Computed values

Calculations on a Mg_In center in cubic In₂O₃ (charge 0, spin 1/2, on the In site with 6 O at a mean 2.19 Å, about C2 symmetry, nucleus: In with 6 O at 2.17 to 2.23 Å, 2.23 Å from the atom with the most spin, mean of 2 alike) with HSE06 hybrid DFT (remark: a lower, rearranged state exists; the isotropic part lacks core polarization) yield a principal ¹¹⁵In hyperfine coupling constant of smallest magnitude of -60.4 MHz, an A(¹¹⁵In) principal value (second largest in magnitude) of -60.9 MHz and a principal ¹¹⁵In hyperfine coupling constant of largest magnitude of -65.3 MHz.
With HSE06 hybrid DFT, we obtain for the (N_O–N_O) defect complex in ZnGaInO₄ (space group P2/m) (Ga and Zn ordered in rows, charge +3, spin 1/2, on the O site with 2 Ga and 2 Zn at a mean 1.99 Å and the O site with 1 Ga and 3 In at a mean 2.15 Å, about Cs symmetry, nucleus: In with 5 O at 2.09 to 2.19 Å, 2.96 Å from the atom with the most spin, mean of 2 alike) (remark: the isotropic part lacks core polarization) a principal ¹¹⁵In hyperfine coupling constant of smallest magnitude of 4.18 MHz, an A(¹¹⁵In) principal value (second largest in magnitude) of 4.79 MHz and a principal ¹¹⁵In hyperfine coupling constant of largest magnitude of 11.0 MHz.